First-principles data

one additional Ir atom in an sp²-bonded amorphous BN network, lowest-energy site per supercell, averaged over supercells
functional: DD-PBE0 on r²SCAN geometries
remark: not checked against measurements; the glass is a bond-switching model; the guest binds to a flaw of the glass in some cells
trap level Et − Ev (+/0): 1.66 eV
trap level Et − Ev (0/-): 2.39 eV

As on W's site in free-standing monolayer 2H-WS2
functional: r²SCAN+rVV10
remark: such values missed their lab check
trap level Et − Ev (+/0): 0.04 eV
trap depth Ec − Et (+/0): 1.94 eV
(+1/0) transition level referenced to vacuum: -5.91 eV
trap level Et − Ev (0/-): 1.06 eV
trap depth Ec − Et (0/-): 0.91 eV
(0/-1) transition level referenced to vacuum: -4.89 eV

galena (PbS) in Fm-3m, Ge on S's site
functional: HSE06
remark: spin-orbit coupling matters here, and is left out; a lower state may be missing; this method missed its lab check
trap level Et − Ev (-/2-): 0.16 eV
trap depth Ec − Et (-/2-): 0.64 eV

Ga7AlAs8 in No. 216, interstitial silicon atom (Si_i), ordered phase of the alloy
functional: G₀W₀@r²SCAN + r²SCAN relaxation energies
remark: a lower state may be missing; spin-orbit coupling matters here, and is left out; not converged with the cell's size; not checked against measurements
trap level Et − Ev (2+/0): 0.93 eV

zincblende BP in No. 216, manganese atom occupying a boron lattice site (Mn_B)
functional: DD-RSH-CAM
remark: less sure for a partly filled d or f shell; this method missed its lab check
trap level Et − Ev (+/0): 0.25 eV
trap depth Ec − Et (+/0): 1.70 eV
trap level Et − Ev (0/-): 1.53 eV
trap depth Ec − Et (0/-): 0.43 eV

zinc-blende ZnS in F-43m, Ta on Zn's site
functional: HSE06
remark: spin-orbit coupling matters here, and is left out; less sure for a partly filled d or f shell; the host's gap may be too narrow
trap level Et − Ev (3+/2+): 0.67 eV
trap depth Ec − Et (3+/2+): 2.70 eV
trap level Et − Ev (2+/+): 1.22 eV
trap depth Ec − Et (2+/+): 2.16 eV
trap level Et − Ev (+/0): 2.95 eV
trap depth Ec − Et (+/0): 0.43 eV

CuAu-I ordered InGaAs2 in No. 115, arsenic antisite on the gallium site (As_Ga), spin state with total moment 1 μB for defect charge +1 and 0 μB for defect charge 0
functional: r2SCAN
remark: one charge would lose its carrier to a band; this method missed its lab check
trap level Et − Ev (+/0): 0.32 eV
trap depth Ec − Et (+/0): -0.02 eV

c-Si, chlorine–bismuth defect pair (Cl_i–Bi_Si), spin state with total moment 0 μB for defect charge +2 and 1 μB for defect charge +1
functional: HISS
remark: one charge is never the lowest (negative U); the pair isn't bound at some charges; this method missed its lab check
trap level Et − Ev (2+/+): 0.94 eV
trap depth Ec − Et (2+/+): 0.48 eV

zircon (ZrSiO4), gold atom occupying a zirconium lattice site (Au_Zr)
functional: DD-RSH-CAM
remark: spin-orbit coupling matters here, and is left out; less sure for a partly filled d or f shell; the carriers may be the host's own; a charge may not be stable
trap level Et − Ev (3+/2+): 0.85 eV
trap depth Ec − Et (3+/2+): 7.15 eV

MgZn7Se8 in No. 216, scandium atom occupying a magnesium lattice site (Sc_Mg), ordered phase of the alloy
functional: HSE06 + a hydrogenic model with r²SCAN's band mass
remark: less sure for a partly filled d or f shell; the host's gap may be too narrow; this method missed its lab check
trap level Et − Ev (+/0): 2.47 eV
trap depth Ec − Et (+/0): 0.02 eV

Si2CN4 in No. 41, palladium atom occupying a silicon lattice site (Pd_Si)
functional: r²SCAN with HSE06 band edges
remark: less sure for a partly filled d or f shell; the host's gap may be too narrow
trap level Et − Ev (+/0): 0.74 eV
trap depth Ec − Et (+/0): 5.04 eV
trap level Et − Ev (0/-): 1.85 eV
trap depth Ec − Et (0/-): 3.92 eV
trap level Et − Ev (-/2-): 3.27 eV
trap depth Ec − Et (-/2-): 2.50 eV

GaAlSb2 in No. 115, interstitial copper atom (Cu_i), ordered phase of the alloy
functional: DD-RSH-CAM
remark: a lower state may be missing; spin-orbit coupling matters here, and is left out; a less sure level; not converged with the cell's size; less sure for a partly filled d or f shell; this method missed its lab check
trap level Et − Ev (+/0): 1.10 eV
trap depth Ec − Et (+/0): 0.06 eV

theta-Al2O3, silicon–nitrogen defect pair (Si_Al–N_O), most stable geometry for each charge state
functional: DD-r²SCAN
remark: its two charges lie on unlike sites or axes; not checked against measurements
trap level Et − Ev (+/0): 2.90 eV
pressure dependence of the (+1/0) level above EV, d(ET − EV)/dP: -6 meV/GPa
pressure coefficient of the (+1/0) transition level relative to the conduction band, as depth below the CBM: 51 meV/GPa

4H-SiC, vacancy–sulfur defect pair (Va_C–S_C), at the h site of C and the k site of C, spin moment 0 μB in charge state +2 and 1 μB in charge state +1
functional: DD-r²SCAN
trap level Et − Ev (2+/+): 1.58 eV
trap depth Ec − Et (2+/+): 1.92 eV

diamond-cubic Ge in Fd-3m, Al on Ge's site next to N on Ge's site, net spin 1 μB at charge -1 and 0 μB at charge -2
functional: DD-r²SCAN
remark: one charge is never the lowest (negative U)
trap level Et − Ev (-/2-): 0.50 eV
trap depth Ec − Et (-/2-): 0.21 eV

InGaZnO4 in No. 10, tin–lithium defect pair (Sn_In–Li_Zn), cation-ordered model, 6-fold O-coordinated In site, mean neighbour distance 2.19 Å, spin moment 2 μB at charge +2 and 1 μB at charge +1
functional: HISS
remark: the pair isn't bound at some charges; this method missed its lab check
trap level Et − Ev (2+/+): 0.46 eV
trap depth Ec − Et (2+/+): 3.58 eV